{"compound": "InGaTe2", "space_group": "C2/m", "method": "MACE-MPA-0 (machine-learned potential)", "ΔHf [eV/atom]": -0.3}